Computed values

Compound  Space group  System  Theory  Remark  Formation energy [eV]
Zr₂N₂O  I4/mmm, tetragonal  neutral Zr self-interstitial, 25-atom host supercell, chemical potentials taken from the elemental phases  DFT-r2SCAN  -  1.88
MgLa12Al3  P4/mmm  neutral La vacancy (site 4 of 5), 32-atom cell, from the pure elements  DFT-r2SCAN  -  1.31
Ag₆Ca₅Sr  P2/m, monoclinic  neutral Sr antisite on the Ca site (site 2 of 3), 24-atom host supercell, chemical potentials taken from the elemental phases  DFT-r2SCAN  -  0.11
AlPtLi₂  F4̄3m, cubic  neutral Li antisite on the Pt site, 64-atom host supercell, chemical potentials taken from the elemental phases  r2SCAN+SOC  doubtful  2.64